Rb2InGaAs2O (space group Cm), at 2 GPa; GLLB-SC; computed smallest direct gap: 2.085 eV
TiPdAu (space group I4mm), -3% uniaxial strain along [110]; r2SCAN meta-GGA; mean transverse strain: 0.862 %
Ca3MgGe4O12 (space group Pm); r2SCAN meta-GGA; mean electron effective mass: 0.48 electron masses
SrTa2O6 (space group P-31m), -1.2% biaxial strain in the (10-10) plane; r2SCAN meta-GGA (remark: doubtful); mean electron effective mass: 1.53 electron masses
Co2IrNi3Ga2 (space group P-4m2); DFT (PBEsol); Young's modulus (Hill average): 229.8 GPa; elastic constant C11: 291.2 GPa; elastic constant C12: 174.1 GPa; elastic constant C13: 190.7 GPa; elastic constant C33: 282.8 GPa; elastic constant C44: 124.8 GPa
ScCuTe2 (space group R-3m); r2SCAN meta-GGA; elastic constant C33: 103.4 GPa; elastic constant C44: 6.04 GPa; Poisson's ratio (Hill average): 0.388
BaHgCu2P2 (space group P-3m1); r2SCAN meta-GGA; formation energy: -0.3 eV per atom
BaZrN2 (space group R-3m), -0.8% biaxial strain in the (10-10) plane; r2SCAN meta-GGA; lattice constant a: 3.421 Å; lattice constant c: 18.76 Å; density: 6.766 g/cm³; mean distance to the nearest neighbour: 2.405 Å; shortest distance from N to its first shell of neighbours: 2.280 Å; longest distance from N to its first shell of neighbours: 2.298 Å
Pb4CdS2Te3 (space group Cm); DFT (PBEsol); hole mass (harmonic mean over directions): 0.196 m_e
Pb4SnSe2Te3 (space group R-3m), +1.5% biaxial strain in the (0001) plane; DFT (PBEsol); volume: 31 Å³ per atom
Sc2Ni9Ga (space group P4/mmm), +1.2% biaxial strain in the (001) plane; DFT (PBEsol); net magnetic moment: 0.1 μB per atom
MnCo2Pb (space group Fm-3m), -0.75% uniaxial strain along [001]; PBEsol+DMFT; largest lasting moment of a d shell in the paramagnet: 3.582 μB; largest instantaneous moment of a d shell: 3.724 μB
Ni4CuIn (space group F-43m); DFT-LDA; formation energy: 0.0 eV per atom
tetragonal SrHfO3, +0.75% uniaxial strain along [110]; DFT (PBEsol); mean electron effective mass: 0.62 electron masses
CsHgN3O6 (space group R3), -1.5% biaxial strain in the (0001) plane; TASK; mean electron effective mass: 0.39 electron masses
HfCoGe (space group Pnma), +0.5% uniaxial strain along [010]; DFT (PBEsol); computed band gap: 0.0 eV